DFT results

crystal  symmetry  functional  remark  formation energy [eV/atom]  lab value
CuSnS3  R-3  rev-vdW-DF2  -  -0.30  -
ordered Hf0.5Zr0.5N  P-6m2  MACE-MPA-0 (machine-learned potential)  -  -1.75  -
HfAgSiAs  P4/nmm  MACE-MPA-0 (machine-learned potential)  -  -0.43  -
BaInSn4  Immm  r²SCAN+SOC  doubtful: it includes the strain energy of another functional's geometry  -0.32  -
Co3Ni2  P4/mmm  r²SCAN  doubtful: it includes the strain energy of another functional's geometry  -0.01  -
Mg2BO3F  R-3c  r²SCAN  -  -3.00  -
SrAuAl  Pnma  r²SCAN  -  -0.66  -
VNi2S6  C2/m  r²SCAN+rVV10  -  -0.60  -
Pb3SeTe2  I4/mmm  SevenNet-0 (machine-learned potential)  -  -0.48  -
V2PdAuS4  P312  PET-MAD-S 1.6 (machine-learned potential)  -  -0.86  -
ordered Sn0.8Ge0.2Se  I4  MS2  doubtful: it includes the strain energy of another functional's geometry  -0.35  -
CaMnTeSO8  P3m1  r²SCAN  -  -1.74  -
ordered PbS0.8Se0.2  I4/m  r²SCAN  -  -0.67  -
FeRuPtAu5  Pmm2  SOGGA  -  0.19  -
NaIn2Cl3  Immm  GGA-PBEsol  -  -1.11  -
LaPtPO  P4/nmm  GGA-PBEsol  -  -1.99  -
Pd4CoIr7  C2  MACE-MPA-0 (machine-learned potential)  -  0.11  -
Cs2RbAsF6  Fm-3m  PET-MAD-S 1.6 (machine-learned potential)  -  -2.70  -
Al7P6Sb  Cm  GGA-PBEsol  -  -0.48  -
Ti4AlC2S  P-6m2  OFR2  -  -1.12  -
Hf2Si  I4/mcm  RPA@r²SCAN  -  -0.71  formation enthalpy -190 kJ/mol (298 K)
HfIr5Al4  P4/mmm  HSE  doubtful: it includes the strain energy of another functional's geometry  -1.20  -
Hg3BiI3  Pm  GGA-PBEsol  -  -0.28  -
CaK2Se2  P-3m1  GGA-PBEsol  -  -1.33  -
Zr2Si  I4/mmm  LDA  doubtful: it includes the strain energy of another functional's geometry  -0.75  Zr2Si (CuAl2 type, I4/mcm): formation enthalpy -50 kcal/mol, or -0.723 eV/atom (298 K)
Al5GaPBi2Sb3  Cm  GGA-PBEsol  -  -0.08  -
BiInTe3  R3m  r²SCAN+D3(BJ)  -  -0.32  -
Sc2NbSbO8  Cmmm  SevenNet-0 (machine-learned potential)  -  -2.67  -
Zr4Cu4Si3Ge  Pm  HSE  -  -0.71  -
Ca4Ir4Si3Ge  R3  r²SCAN  -  -0.75  -
C10H4O2Se4  P-1  mBEEF  doubtful: it includes the strain energy of another functional's geometry  -0.10  -
ZrNiCuIn  F-43m  GGA-PBEsol  -  -0.38  -